When ScNbO4 (F-43m) is calculated with DFT (PBEsol), the energy of formation is -3.0 eV/atom.

When hexagonal barium copper zinc germanide Ba2CuZnGe2 (P-6m2) is calculated with r2SCAN meta-GGA, the volume is 27 Å³/atom.

We ran MS-B86bl on tetragonal indium gallium aluminum antimonide InGa2AlSb4 (I-4) and found that its calculated band gap is 0.3 eV.

We ran Stillinger-Weber (force field) on Cd7S3SeTe3 (R3m) and found that its bulk modulus is 49 GPa.

We ran PBE0+SOC on rhombohedral Ga5N2As3 (R3m) (at 9 GPa) and found that its volume is 17 Å³/atom.

When trigonal palladium copper antimonide PdCuSb2 (P-3m1) is calculated with HSE06 hybrid DFT, the density of states within about 0.2 eV of the Fermi level is 0.323 states/eV per atom.

We ran HLE16 on monoclinic TlNaTeBr4Cl2 (C2) and found that its hole mass (harmonic mean over directions) is 1.710 m_e.

When orthorhombic Ni-Cd compound NiCd (Pnma) is calculated with HSE06 hybrid DFT, the calculated band gap is 0.0 eV.